interstitial carbon near the interface between amorphous HfO2 and the underlying amorphous In3GaZn2O8, 0.9 Å into the amorphous In3GaZn2O8 from interface 2, bonded to 3 O at charge +4, bonded to 1 In + 2 O at charge +2 by r2SCAN (remark: one site in one model; a metastable level in HSE06; the glass itself may hold the carrier; includes a wider rearrangement of the stack; not converged with the cell's size; the same calculation in HSE06 missed its lab check) → ε(+3/+2) − E_VBM, a-In3GaZn2O8 0.87 eV